formula; space group; functional; lattice constant a [Å]; lattice constant c [Å]; density [g/cm³]; mean distance to the nearest neighbour [Å]; shortest distance from Zn to its first shell of neighbours [Å]; longest distance from Zn to its first shell of neighbours [Å]
MgZn4O5; P3m1; DFT-PBEsol; 3.247; 25.97; 5.123; 1.973; 1.974; 1.985